DFT results

Formula & Symmetry & System & Method & Remark & Result & experiment \\
\hline
Ag2BeSiS4 & Pc & - & r2SCAN+rVV10 & - & calculated E$_g$ 2.85 eV & - \\
Mn$_2$Li$_2$Si$_4$O$_{11}$ & P-1, triclinic & (011) surface plane & r2SCAN+U & - & ionization potential (IP) 4.02 eV & - \\
Ca$_8$Mg$_8$SbO$_{32}$As$_7$F$_8$ & C2, monoclinic & (201) surface plane & DFT (r2SCAN) & may be polar & surface energy σ 0.81 J/m² & - \\
Zn2SnSiAs4 & I-4 & - & HSEsol & - & atomic volume 22.9 Å³/atom & - \\
Ce4Te3S4 & C2/m & - & r2SCAN+rVV10 & - & density ρ 5.21 g/cm3; E$_{compound}$ − E$_{competing}$ phases 27 meV atom⁻¹; atomisation energy per atom 5.38 eV per atom & - \\
SiTeS & P2$_1$/c, monoclinic & - & r2SCAN+rVV10 & - & vacuum potential step across an isolated monolayer 0.00 eV & - \\
CoFeP & Pnma, orthorhombic & - & DFT (r2SCAN) & - & density ρ 7.51 g/cm3; E$_{compound}$ − E$_{competing}$ phases -30 meV atom⁻¹; atomisation energy per atom 4.68 eV per atom; total DOS at the Fermi energy 0.25 per eV per atom & - \\
BeNa$_2$B$_2$O$_5$ & C2/c, monoclinic & (001) surface plane & HSE06, as a correction to r2SCAN+rVV10 & - & HSE06-calculated ionization energy (IE) 6.52 eV; EA (HSE06, most stable surface) -0.43 eV & - \\
MoLaGe$_3$ & P6$_3$/mmc, hexagonal & (10-10) surface plane & DFT (r2SCAN) & - & workfunction 3.92 eV & - \\
La3BiO6 & C2/c & - & hybrid DFT (HSE06) & - & formation energy per atom -2.93 eV per atom & - \\
Hf2AuSb3 & P-4m2 & - & DFT (r2SCAN) & - & magnetization M 0.00 μB/atom & - \\
SnSb$_4$Se$_7$ & P-3m1, trigonal & - & HSE06+D3 & - & calculated E$_g$ 0.06 eV & - \\
CrThSbO6 & P-31c & - & r2SCAN+U & - & density ρ 7.13 g/cm3; E$_{compound}$ − E$_{competing}$ phases 22 meV atom⁻¹ & - \\
GdNiRh & Imma & - & DFT (r2SCAN) & - & max. atomic moment 7.13 μ_B; saturation magnetisation μ_0M_s 1.65 T; modulus of the electron spin polarization P(E$_F$) 17 %; energy of the lowest non-ferromagnetic order relative to the ferromagnetic state 20 meV per magnetic atom & - \\
Pu2C3-type Th$_2$C$_3$ & - & - & DFT (r2SCAN) & - & atomic volume 15.7 Å³/atom & - \\
GaKSb$_4$ & Pnma, orthorhombic & - & r2SCAN+rVV10 & - & ΔE for the lowest-energy site swap of two unlike atoms 1.22 eV & - \\
SnGaAgSe$_4$ & I-4, tetragonal & - & r2SCAN+rVV10 & - & density ρ 5.44 g/cm3; E$_{compound}$ − E$_{competing}$ phases 11 meV atom⁻¹; atomisation energy per atom 3.40 eV per atom & SnGaAgSe4 (tetragonal): density 5.419 g/cm³ (calculated from X-ray cell) \\
Hf$_3$LaN$_4$ & P6$_3$/mmc, hexagonal & - & DFT (r2SCAN) & - & atomic volume 12.9 Å³/atom & - \\
Sn$_{16}$PdCu$_{12}$Ca$_3$O$_{48}$ & Fmm2, orthorhombic & - & hybrid DFT (HSE06) & - & density ρ 6.75 g/cm3; E$_{compound}$ − E$_{competing}$ phases 49 meV atom⁻¹ & - \\
MnB$_4$ & P2$_1$/c, monoclinic & no spin & DFT (r2SCAN) & - & density ρ 4.56 g/cm3; atomisation energy per atom 5.82 eV per atom; total DOS at the Fermi energy 0.018 per eV per atom & MnB4 (monoclinic): density 4.45 g/cm³ (theoretical density) \\
CdGa4As4Se & R3m & - & DFT (r2SCAN) & - & magnetization M 0.00 μB/atom & - \\
SrZnPF & P4/nmm & - & hybrid DFT (HSE06) & - & calculated minimum direct band gap 1.71 eV; calculated electronic band gap E$_g$ with SOC included 1.69 eV & - \\
ordered Mg$_{0.75}$Zn$_{0.25}$O & Pm-3m, cubic & (310) surface plane & DFT (r2SCAN) & - & surface energy σ 1.48 J/m² & - \\
(100) Ho4PdGa12 surface & Im-3m & - & PET-MAD, on structures that it relaxed and DFT didn't & on the Ga side of (100), next to Ga and Ho & MLIP activation barrier E$_a$ for N$_2$ dissociation from the gas phase at MLIP-optimized geometries 0.83 eV; activation energy for N$_2$* dissociation (ML potential energies and geometries) 1.28 eV; transition-state energy for N$_2$ dissociation (MLIP energies and geometries) 0.833 eV; machine-learned force field (MLFF) energy of side-by-side N$_2$ dissociation products at MLFF-optimized geometries -1.98 eV & - \\